Computed values

A cobalt atom occupying a zinc lattice site in B4 zinc oxide (charge +1, spin 2, about Cs symmetry, nucleus: Zn with 4 O at 1.96 to 2.03 Å, 3.23 Å from the atom with the most spin, mean of 2 alike) was studied in DFT-HSE06, where its quadrupole coupling eQVzz/h of ⁶⁷Zn equals 9.84 MHz, its field-gradient asymmetry η equals 0.18, its net spin on the atom (in its Voronoi cell) equals 0.004 electrons, its net p spin on the atom (in its PAW sphere) equals 0.001 electrons and its net d spin on the atom (in its PAW sphere) equals 0.003 electrons.